Computed values

When orthorhombic I1 In1 O4 in Cmcm, no. 63 is calculated with r²SCAN+rVV10, the mass per unit volume is 6.34 g/cm³ and the cohesion energy is 3.59 eV atom⁻¹. When LiCrSn2Se6 in P-31m is calculated with r²SCAN+rVV10, the effective hole mass m_h* along the direction of largest mass is 5.38 m_0, the separation ΔE between the top valence band and the next lower band at the hole band edge is 0.17 eV, the closest approach in energy of the next band to the lowest conduction band in the vicinity of the CBM is 0.10 eV and the closest approach in energy of the top valence band to the next lower band around the VBM is 0.06 eV. We ran r²SCAN on cubic O3 Ra1 Sb1 in Fm-3m, no. 225 and found that its mass per unit volume is 8.35 g/cm³, its energy relative to the most stable decomposition products is 65 meV/atom and its cohesion energy is 4.64 eV atom⁻¹. We ran HSE06+D3 on LaCdI5 in C2/m and found that its theoretical E_g^dir is 2.78 eV, its theoretical E_g (with SOC) is 2.37 eV, its mass per unit volume is 5.83 g/cm³ and its energy relative to the most stable decomposition products is 14 meV/atom. We ran r²SCAN+rVV10 on hexagonal Al1 F1 Se1 in P-6m2, no. 187 and found that its E_f is -1.98 eV atom⁻¹. When cubic Ca1 H6 Ir1 Zn1 in F-43m, no. 216 (element: H) is calculated with PET-MAD, harmonic (on a structure that the potential relaxed and DFT didn't), the wavenumber of the lowest-lying q = 0 optical phonon computed with an ML potential (negative for an unstable mode) is 68 cm^-1, the maximum phonon frequency at Γ from a machine-learned interatomic potential (no NAC) is 2071 cm^-1, the lowest phonon frequency at cell-doubling wavevectors from a machine-learning potential (negative if imaginary) is 18 cm^-1, the most negative phonon frequency (MLIP, 0 if no imaginary modes) is 0 cm^-1, the maximum phonon frequency (machine-learning potential) is 2080 cm^-1 and the MLIP-predicted mean phonon wavenumber is 786 cm^-1. When tetragonal P1 Pt3 Sn1 in P4mm, no. 99 is calculated with PBEsol, the net magnetization is 0.00 μ_B/atom. When trigonal O6 Pb1 Sb1 Ta1 in P312, no. 149 is calculated with HSE06, the theoretical E_g^dir is 3.14 eV. We ran r²SCAN on orthorhombic Fe2 Ge1 in Pbcm, no. 57 and found that its mass per unit volume is 8.37 g/cm³ and its cohesion energy is 4.31 eV atom⁻¹. When LaPd2Ga2 in I4/mmm is calculated with r²SCAN, the mass per unit volume is 8.27 g/cm³, the cohesion energy is 4.40 eV atom⁻¹ and the total density of states (TDOS) at E_F is 0.712 per eV per atom. We ran r²SCAN on LiHF2 in R-3m and found that its mass per unit volume is 2.30 g/cm³, its energy relative to the most stable decomposition products is -34 meV/atom and its cohesion energy is 3.88 eV atom⁻¹. Experiment gives LiHF2 (R-3m) a density of 2.22 g/cm³. We ran HSE06 on Th3P4-type Th3Sb4 and found that its E_f is -1.14 eV atom⁻¹. When tetragonal Mg1 Na1 Pt2 in P4/mmm, no. 123 is calculated with phonons alone in PBEsol, at 300 K, the electron MFP at 300 K is 31.3 nm. We ran r²SCAN on monoclinic Ba3 O6 Te1 in C2/c, no. 15 and found that its mass per unit volume is 6.39 g/cm³, its energy relative to the most stable decomposition products is -137 meV/atom and its cohesion energy is 5.04 eV atom⁻¹. We ran r²SCAN on PaTcBN in P4/nmm (remark: the magnetic order is undecided) and found that its net magnetization is 0.04 μ_B/atom. When tetragonal B2 Co2 Y1 in I4/mmm, no. 139 is calculated with anisotropic Eliashberg theory in PBEsol, the anisotropic Eliashberg T_c is 0.0 K. We ran r²SCAN on orthorhombic H2 Na2 Pt1 in Immm, no. 71 and found that its E_f is -0.38 eV atom⁻¹. When tetragonal Ba3 F4 Na2 Po2 in I4/mmm, no. 139 is calculated with HSE06, the theoretical energy gap is 2.80 eV. When skutterudite CoSb3 is calculated with r²SCAN, the net magnetization is 0.00 μ_B/atom. We ran r²SCAN on tetragonal As4 Cd1 Ga2 Si1 in I-42m, no. 121 and found that its CBM effective mass is 0.07 m_0. We ran r²SCAN on β-LiAl in Fd-3m and found that its mass per unit volume is 1.77 g/cm³, its energy relative to the most stable decomposition products is -17 meV/atom, its cohesion energy is 2.78 eV atom⁻¹ and its total density of states (TDOS) at E_F is 0.16 per eV per atom. As measured, it has a density of 1.725 g/cm³ (δ, cubic). We ran r²SCAN+rVV10, averaged at 300 K on CsCl-type TlBr and found that its average effective mass of holes is 0.42 m_0. As measured, it has a hole mass of 0.7 m_e (cubic, polaron). When rhombohedral Cu1 I1 in R-3m, no. 166 is calculated with r²SCAN+D4, the closest approach in energy of the top valence band to the next lower band around the VBM is 0.00 eV, the effective hole mass m_h* along the direction of smallest mass is 0.54 m_0, the separation ΔE between the top valence band and the next lower band at the hole band edge is 0.00 eV and the electron effective mass averaged in the layer plane is 0.26 m_0. Experiment gives Cu1 I1 (γ, F-43m) a hole mass of 1.4 m_e. We ran r²SCAN on tetragonal Na2ZnSnS4 and found that its minimum direct band gap in r2SCAN (starting point of the model) is 2.52 eV. Experiment gives it a band gap of 3.1 eV (tetragonal).